La5Ru2Sn (space group Fmmm), point defect O_i^0, supercell size: 32 atoms
functional: DFT-PBEsol
density of states within about 0.4 eV of the Fermi energy: 0.799 states/eV per atom

TiIr2Cu (space group P4/mmm), neutral Ti vacancy, 32-atom cell
functional: hybrid DFT (HSE06)
density of states within about 0.4 eV of the Fermi energy: 0.670 states/eV per atom

L12 NbRu3 (space group Pm-3m), Pt substituting for Ru, 1 in 24
functional: SG4
density of states within about 0.4 eV of the Fermi energy: 1.061 states/eV per atom

Ti4ZnN3 (space group P63/mmc)
functional: r2SCAN+SOC
density of states within about 0.4 eV of the Fermi energy: 0.450 states/eV per atom

NiAg11Sn4 (space group Pmm2)
functional: DFT-PBEsol
density of states within about 0.4 eV of the Fermi energy: 0.328 states/eV per atom

TaMo3Ge4Si4 (space group Pm), point defect V_Si^0 (next to 3 Ge, 3 Mo, 2 Si and 2 Ta), supercell size: 24 atoms
functional: hybrid DFT (HSE06)
density of states within about 0.4 eV of the Fermi energy: 0.303 states/eV per atom

Sn5Se7 (space group C2/m), point defect Bi_Sn (site 3 of 3), 10% Bi doping
functional: hybrid DFT (HSE06)
density of states within about 0.4 eV of the Fermi energy: 0.178 states/eV per atom

CaY2ZrAs4 (space group P2/m), La substituting for Ca, 1 in 4
functional: DFT (r2SCAN)
density of states within about 0.4 eV of the Fermi energy: 0.144 states/eV per atom

Sr3MgO (space group Pm-3m)
functional: DFT-PBEsol
density of states within about 0.4 eV of the Fermi energy: 0.715 states/eV per atom

In3Sn4 (space group I4/mmm)
functional: hybrid DFT (HSE06)
density of states within about 0.4 eV of the Fermi energy: 0.450 states/eV per atom

Nb5Si3 (space group Fmmm), point defect Cr_Si (9-fold site), 1-in-12 replacement
functional: DFT-PBEsol
density of states within about 0.4 eV of the Fermi energy: 0.532 states/eV per atom

TiMoTe4 (space group P-3m1), Bi substituting for Te (site 1 of 4), 1 in 24
functional: r2SCAN+rVV10
density of states within about 0.4 eV of the Fermi energy: 0.381 states/eV per atom

Ni2CoCu5Al8 (space group Amm2)
functional: DFT (r2SCAN)
density of states within about 0.4 eV of the Fermi energy: 0.239 states/eV per atom
enthalpy of mixing ΔH_mix from the Cmmm end members NiCu3Al4 and NiCo3Al4: -14.64 meV per atom

Ca2Au3Ga4Al (space group P-4m2), point defect O_i^0, supercell size: 30 atoms
functional: WC
density of states within about 0.4 eV of the Fermi energy: 0.397 states/eV per atom

CaPtPdAl2 (space group P4/nmm), point defect Al_Pt^0, supercell size: 40 atoms
functional: DFT (r2SCAN)
density of states within about 0.4 eV of the Fermi energy: 0.447 states/eV per atom

NiPd4Ag3 (space group Fmmm)
functional: DFT-PBEsol
density of states within about 0.4 eV of the Fermi energy: 0.994 states/eV per atom
spin polarization around the Fermi energy: -28.79 %
maximum local spin moment: 0.647 μB
enthalpy of mixing ΔH_mix from the Fmmm end members Pd5Ag3 and Ni5Ag3: 5.215 meV per atom

YNi2Ga (space group P63/mmc), point defect V_Ni^0, supercell size: 32 atoms
functional: DFT (r2SCAN)
density of states within about 0.4 eV of the Fermi energy: 0.588 states/eV per atom

Zr5Zn (space group P4/mmm), In substituting for Zn, 11.1% In
functional: DFT (r2SCAN)
density of states within about 0.4 eV of the Fermi energy: 1.120 states/eV per atom

Sr2ZnGa4Ge3 (space group P-4m2), point defect Zn_Ge^0 (5-fold site), supercell size: 30 atoms
functional: DFT-PBEsol
density of states within about 0.4 eV of the Fermi energy: 0.320 states/eV per atom

Hf4Zr2CN5 (space group C2/m)
functional: LDA+SOC
density of states within about 0.4 eV of the Fermi energy: 0.272 states/eV per atom

AuCu6Sn5 (space group P-6m2), point defect Pt_Cu (site 1 of 3), 1-in-18 replacement
functional: DFT (LDA)
density of states within about 0.4 eV of the Fermi energy: 0.362 states/eV per atom

Ti2BiSb (space group P21)
functional: DFT (r2SCAN)
density of states within about 0.4 eV of the Fermi energy: 0.605 states/eV per atom
enthalpy of mixing ΔH_mix from the P213 end members TiBi and TiSb: 7.210 meV per atom

La2Pt2Au (space group P4/mbm)
functional: v2-sregTM
density of states within about 0.4 eV of the Fermi energy: 0.563 states/eV per atom

Ti5Nb5Si6 (space group Amm2), point defect Mn_Nb (next to 6 Nb, 5 Si and 4 Ti), 1-in-10 replacement
functional: DFT (r2SCAN)
density of states within about 0.4 eV of the Fermi energy: 0.743 states/eV per atom
spin polarization around the Fermi energy: -4.11 %
net μ_spin per cell: 5.062 μB
maximum local spin moment: 3.663 μB